Computed values

With DFT (r2SCAN), we obtain for the (110) surface of Zr3Te [I-4] a work function Φ of 3.22 eV.
With DFT (r2SCAN), we obtain for a (102)-oriented tetragonal CaPtAl₄Si₂ surface [P4/mmm, no. 123] a work function Φ of 4.18 eV.
Calculations on the (001) surface of La3Al2Ge2 [Immm] with DFT-PBE yield a work function Φ of 2.30 eV.
Calculations on a (100)-oriented rocksalt AgO surface with DFT (r2SCAN) yield a work function Φ of 4.94 eV.
Calculations on a (101)-oriented tetragonal Ta₂B surface [I4/mcm, no. 140] with DFT (r2SCAN) yield a work function Φ of 3.56 eV.
Calculations on a (001)-oriented tetragonal Ti₄Sb₂H surface [I4/mmm, no. 139] with r2SCAN+rVV10 yield a work function Φ of 3.49 eV.
Calculations on a (110)-oriented full-Heusler Ru₂TiSi surface with r2SCAN+rVV10 yield a work function Φ of 4.45 eV.
Calculations on a (110)-oriented cubic SrPd₃ surface [Pm-3m, no. 221] with DFT (r2SCAN) yield a work function Φ of 3.24 eV.